a-InGaZnO4 cooled at a rate of 270 × 10¹² K/s, O atom (bonded to 2 In and 1 Ga; 2.99 Å from the defect) at an O vacancy (charge +2; the missing O was bonded to 1 In, 1 Ga and 1 Zn; nearest metals In at 1.9 Å, Zn at 2.0 Å, Ga at 2.5 Å, Ga at 3.1 Å and Ga at 3.3 Å) | DFT (r2SCAN) (remark: not checked against measurements; a learned potential made the glass; without the cell's charged background, about 0.2 eV higher per unit of positive charge; with the core hole its sign may differ) | initial-state chemical shift of the O 1s binding energy from its mean in the defect-free film: -0.39 eV | defect-induced initial-state shift in the O 1s binding energy of the same atom: -0.11 eV